Calculated properties

GGA-PBE run on Ca3AuN (space group Pm-3m) finished: energy of formation = -0.8 eV/atom
GGA-PBE run on O-bridged Si dimer terminated by Br (left) and CN (right) at a strain of +0.5% finished: strain and crowding energy = 0.61 eV per dimer, ionisation energy = 7.08 eV
r2SCAN run on sodium-doped SnSe with a dopant concentration of 10^20.03 cm⁻³, grown at 400 °C and anion share 1 finished: log10 of the holes per cm³ = 20.05, acceptor level = 0.00104 eV, log10 of the compensating charge per cm³ = 14.24, log10 of the solubility per cm³ = 20.18, supersaturation = -0.0532 eV
r²SCAN run on BaScCu8 (space group R-3m), nonmagnetic calculation finished: density = 6.51 g/cm³, cohesive energy = 3.74 eV/atom, states at Fermi level = 0.503 per eV per atom